Calculated properties

| crystal | space group | system | method | static refractive index in the independent-particle approximation | Δn(ω→0) in the IPA |
|---|---|---|---|---|---|
| Rb2Zn2O3 | Pbam | gap: HSE06, wavelength: 589, thickness: 500 | r²SCAN with independent particles and HSE06's gap, at long wavelengths | 1.78 | 0.130 |